Simulation summary

We ran DFT (r2SCAN) on Na2LiInBr4Cl2 (P1) and found that its density is 3.303 g/cm³, its mean distance to the nearest neighbour is 2.636 Å, its lattice constant a is 6.850 Å, its lattice constant b is 6.854 Å, its lattice constant c is 7.817 Å and its mean distance from Br to its 4 nearest neighbours is 2.860 Å.
When Ga3NP2 (P63mc) is calculated with DFT (r2SCAN), the density is 4.594 g/cm³, the mean distance to the nearest neighbour is 2.156 Å, the lattice constant a is 3.639 Å, the lattice constant c is 17.97 Å and the mean distance from the Ga site to its first shell of neighbours is 2.222 Å.